formula & space group & case & theory & remark & result \\
\hline
Q³ α-cristobalite SiO2(101) surface (4.9 SiOH nm⁻²) & - & band of the symmetric Ga-O stretch of OH bonded to Ga (mixed with the Ga-O stretch of O bonded to Ga and Si; one mode per cell) at the reacting site before the step Ga-O-H* + HfCl4 → Ga-O-HfCl3* + HCl (earlier: GaMe3 binds at O-H and loses Me as CH4, then H2O replaces the grafted group's Me with OH, releasing CH4 (twice)), 1.6 nm² per periodic cell & rev-vdW-DF2 & not checked against measurements; less sure, as it couples to atoms that were held & IR intensity per cell from the dynamic dipole normal to the surface 13 km/mol \\
reconstructed a-Al2O3 surface with OH, further modified with 5.4 HF per nm² & - & recoil ejection of H2O from the surface, outward-normal kick to the whole H2O, not covalently bound, O 0.96 Å below the topmost atom, 1.11 nm² surface cell at 0 K & DFT (r2SCAN) & not checked against measurements; a learned potential made the glass & frozen-fragment dissociation energy for loss of neutral H2O 1.21 eV \\
*HCHO → *HCO + *H on CO*-precovered Ir(111), 7.8 CO* nm⁻² & - & slab cell with a surface area of 1.03 nm² & rev-vdW-DF2 & this method missed its lab check on clean surfaces' barriers; the layer rearranges into a higher form than its reference, and a lower one may exist; any barrier to entering the layer is left out; the saddle is mainly another motion than the bond's breaking & TS energy vs. gas-phase reactant -0.52 eV \\
Ru(0001) with one hcp-bound O atom per four top-layer Ru atoms (2×2 periodicity) & - & F atom (bonded to C) of intact adsorbed CF2, adsorption density 0.99 nm⁻² & PBEsol ΔSCF on r2SCAN+rVV10 geometries & not checked against measurements; at best metastable, as a reacted form is lower & BE(F 1s) + Φ(adsorbate-free surface) − BE(F 1s, F bonded to C in CF2 gas) -4.31 eV \\
bare silicon (001) surface with a 2×1 reconstruction & - & band of the P-H stretch of PH2 bonded to Si (2 modes per cell) at the reacting site after the step PH3(g) → PH2* + H* (at the two atoms of one dimer (bare Si and bare C)), 2.4 nm² per periodic cell & r2SCAN+rVV10 & not checked against measurements; the product may have lower forms & IR intensity per cell from the dynamic dipole normal to the surface 3.5 km/mol \\
HfO2 & Pca21 & Ti on Hf's site next to Y on Hf's site, charge 0, spin 1/2, about C1 symmetry, nucleus: Ti with 7 O at 1.88 to 2.29 Å, part of the defect, 2.15 Å from the atom with the most spin & hybrid DFT (HSE06) & transition-metal guests' couplings missed their lab check; a lower, rearranged state exists; the electron may be partly the host's own; the orbital term is left out, and may be large & dipolar hyperfine constant T for ⁴⁷Ti (A∥ = a_iso + 2T) -0.25 MHz \\
reaction Rh(C2H4)2(acac)* → Rh(C2H4)(acac)* + C2H4* on Rh(111) precovered with 7.6 CO per nm² & - & 1.57 nm² cell, acac: acetylacetonate & RPBE//rev-vdW-DF2 & the barrier may be far too high, as the path may not begin at the reactant's lowest pose; a lower path may have been missed; any barrier to entering the layer is left out; no saddle was found on the path & E_a,app along the proposed path (gas-phase reactant as reference) 2.59 eV \\
crystalline LiF & Fm-3m & etch reaction LiF(s) + NH3(g) → Li(NH2)(g) + HF(g) & rev-vdW-DF2//r2SCAN+rVV10 & only r2SCAN+rVV10 has a lab check's verdict & overall reaction energy, normalised to the number of atoms removed 4.36 eV \\
(110)-oriented germanium with hydrogen surface termination outside the reaction site & - & band of the Ge-H stretch of GeH bonded to three Ge (2 modes per cell) at the reacting site after the step SiH4(g) → SiH3* + H* (at two bonded surface atoms (bare Ge and bare Ge)), 1.4 nm² per periodic cell & r2SCAN+rVV10 & not checked against measurements; the product may have lower forms & IR intensity per cell from the dynamic dipole normal to the surface 25 km/mol \\
zinc-blende AlAs & F-43m & La migration by the vacancy mechanism, path: the lowest for long-range travel, on Al's site, paired with a vacancy of Al, charge -3 & DD-r2SCAN & not checked against measurements & migration barrier 2.55 eV; migration volume (positive if pressure raises the barrier) -5.6 Å³; rate of change of the diffusion barrier with equibiaxial tensile strain in the (001) plane, lowest value over orientations -28 meV/%; strain derivative of the migration barrier for biaxial strain in the (001) plane (tensile positive), maximum over orientations 110 meV/%; smallest signed change in migration barrier per unit tensile strain over all orientations, uniaxial stress along [110] -47 meV/%; maximum strain derivative of the migration barrier over orientations, uniaxial stress along [110] (tensile strain positive) 118 meV/% \\
a single Pd adatom on monolayer 1T-SnS2 & - & unreacted with the surface & rev-vdW-DF2 & the same calculation in r2SCAN+rVV10 missed its lab check & adatom adsorption energy vs. free atom, sign chosen so that positive means bound 3.41 eV \\
polar Pca2₁ HfO2 containing Mg on 6.25% of cation sites together with compensating O-site vacancies on 3.12% of O sites & - & (001) film, -2% biaxial strain, one Hf30Mg2O62 SQS & DFT (r2SCAN) & not checked against measurements & mean static dielectric constant at fixed strain 20.5; out-of-plane static relative permittivity of the film, strain-clamped 23.1; ε_∞ (mean) 4.59; ε_11^S (static, a = long axis) 17.8; b-axis static k value at fixed strain 20.5; ε_33^S (static, polar axis c) 23.1 \\
Al0.25Ga0.75N(0001)–Al2O3 interface structure & - & Al atom (bonded to 1 O at 1.81 Å and 3 N at 1.89 to 1.91 Å; bonded to the added O; 1.7 Å into the Al0.25Ga0.75N from the interface at the N face (000-1) of Al0.25Ga0.75N) at an N dangling bond (backed by two Ga and one Al) with O in place of the N (charge 0; 1.2 Å into the Al0.25Ga0.75N from the interface at the N face (000-1) of Al0.25Ga0.75N) in a stack & r2SCAN ΔSCF on HSE06 geometries & atoms' shifts narrowly missed their lab check; one small model of the interface; the glass has partly ordered; the frozen core made Al's shifts 12% off in test molecules & ΔBE (Al 2p, same atom, with defect minus without) 0.24 eV \\
Zn-substituted wurtzite BeO (25% cation-site substitution) & - & 0 GPa, Be36Zn12O48 quasirandom supercell, single configuration, one polar domain & hybrid DFT (HSE06) & not checked against measurements & 33 component of the piezoelectric stress tensor e 0.52 C/m²; 31 component of the piezoelectric stress tensor e -0.30 C/m²; 15 component of the piezoelectric stress tensor e -0.15 C/m²; piezoelectric stress constant e31,f of a clamped thin film -0.45 C/m² \\
hydroxylated (111) surface of bixbyite-type In2O3 with a bridging OH coverage of 3.4 nm⁻² & - & surface In atom (bonded to 5 O, and to N of the adsorbate; 1.1 Å below the adsorbate-free surface's top heavy atom; one of 2 alike) beside the adsorbed product of the step O-H* + Ti(NMe2)4 → O-Ti(NMe2)3* + HNMe2, adsorption density 0.56 nm⁻² & PBEsol ΔSCF on r2SCAN+rVV10 geometries & its lab check passed, but had no case like this; the product may have lower forms & ΔBE(In 3d5/2) vs. the substrate peak -0.12 eV \\
wurtzite AlN & - & complex of aluminum-site zirconium and aluminum-site hafnium, Q = -1, S = 1/2, point group ~Cs & hybrid DFT (HSE06) & - & total spin-up minus spin-down population of the Al atoms 0.22 electrons; total spin-up minus spin-down population of the Hf atoms 0.20 electrons; total spin-up minus spin-down population of the N atoms 0.28 electrons; total spin-up minus spin-down population of the Zr atoms 0.30 electrons \\
InGaZnO4 & P2/m, #10 & complex of a zinc-site vacancy and indium-site tungsten, Ga and Zn ordered in rows, charge 0, spin 1/2, on the In site with 6 O at a mean 2.19 Å, about C1 symmetry, nucleus: In with 6 O at 2.14 to 2.24 Å, 3.34 Å from the atom with the most spin & hybrid DFT (HSE06) & sensitive to the k-mesh & ¹¹⁵In nuclear quadrupole coupling constant 197 MHz; EFG asymmetry parameter η 0.45; spin-up minus spin-down electron count in the atom's Voronoi cell 0.011 electrons; s contribution to the site's PAW-sphere spin magnetisation 0.010 electrons; l = 1 component of the spin population in the atom's PAW sphere 0.004 electrons \\
Ti(CH3NCH2)(N(CH3)2)2Cp adsorbed on Si/Ti-terminated C54-TiSi2(131) (axes a < b < c) & - & - & rev-vdW-DF2 & a bond is so stretched that an adsorbate may be little more than its pieces & net charge of the adsorbed species by Bader analysis -1.13 e; adsorbate-induced work function change, one adsorbate per 1.84 nm² -0.63 eV; ω_max of the adsorbate (harmonic) 3157 cm⁻¹ \\
3C-SiC & F-43m & Ru on Si's site, 3C polytype, charge +1, spin 1/2, about D2d symmetry, nucleus: Ru with 4 C at 1.96 Å, part of the defect and with the most spin & hybrid DFT (HSE06) & transition-metal guests' couplings missed their lab check; the orbital term is left out, and may be large & smallest-magnitude principal value of the ¹⁰¹Ru hyperfine tensor -13.1 MHz; ¹⁰¹Ru A-tensor eigenvalue with the second-largest absolute value 75.8 MHz; largest-magnitude principal value of the ¹⁰¹Ru hyperfine tensor 75.8 MHz; A_iso,cp(¹⁰¹Ru) 18.7 MHz \\
amorphous indium-gallium oxide (1:5 In:Ga) & - & Ga atom (neighbours O at 1.88, 1.91, 1.94, 1.95 and 2.04 Å; nearest metal Ga at 3.13 Å), pristine structure from quench run 3 & DFT (r2SCAN) & not checked against measurements; a learned potential made the glass & initial-state contribution to the Ga 1s binding energy shift from the average over Ga atoms in the defect-free film 0.01 eV \\
NbAl3 & I4/mmm & Cl migration by the interstitial mechanism, in the slowest direction, along [001] & PBEsol + harmonic transition-state theory on rescaled r2SCAN geometries and vibrations & not checked against measurements; most of the impurity would be trapped at vacancies, so a measured diffusivity would be lower & log₁₀ D (D in m²/s) at 100 °C -18.8; log₁₀ D (D in m²/s) at 400 °C -13.5; log₁₀ D (D in m²/s) at 800 °C -11.1; apparent activation energy of the diffusion coefficient at 400 °C 0.87 eV; log10 of the diffusion pre-exponential factor D_0 (m²/s) at 400 °C -7.0 \\
amorphous gallium-zinc oxide (5:1 Ga:Zn) & - & O atom (bonded to 3 Ga; 3.17 Å from the defect) at an O vacancy holding one H (charge -1; as H on metal; the missing O was bonded to 3 Ga; nearest metals Ga at 1.8 Å, Ga at 1.8 Å, Ga at 1.9 Å, Zn at 3.6 Å and Ga at 3.6 Å) & DFT (r2SCAN) & not checked against measurements; a learned potential made the glass; metals trap two of the electrons; without the cell's charged background, about 0.2 eV higher per unit of positive charge; with the core hole its sign may differ & initial-state contribution to the O 1s binding energy shift from the average over O atoms in the defect-free film 0.12 eV; initial-state O 1s core-level binding energy shift relative to the same atom in the defect-free structure -0.20 eV \\
wurtzite GaN & P63mc, #186 & complex of gallium-site scandium and gallium-site calcium, charge 0, spin 1/2, about C1 symmetry, nucleus: Ga with 4 N at 1.92 to 1.99 Å, 1.99 Å from the atom with the most spin & hybrid DFT (HSE06) & the isotropic part lacks core polarization & isotropic hf interaction constant a of ⁶⁹Ga -80.5 MHz; anisotropic part (A∥ − a_iso)/2 of the ⁶⁹Ga hyperfine interaction -2.08 MHz \\
amorphous gallium-zinc oxide (2:1 Ga:Zn) & - & O atom (bonded to 1 Ga and 2 Zn; 3.79 Å from the defect) at an O vacancy holding two H (charge +2; as one H on metal and a hydroxyl; the missing O was bonded to 2 Ga and 2 Zn; nearest metals Ga at 1.7 Å, Ga at 2.3 Å, Zn at 2.4 Å, Zn at 2.5 Å and Ga at 3.5 Å) & DFT (r2SCAN) & not checked against measurements; a learned potential made the glass; without the cell's charged background, about 0.2 eV higher per unit of positive charge; with the core hole its sign may differ & initial-state contribution to the O 1s binding energy shift from the average over O atoms in the defect-free film -0.09 eV; initial-state O 1s core-level binding energy shift relative to the same atom in the defect-free structure 0.36 eV \\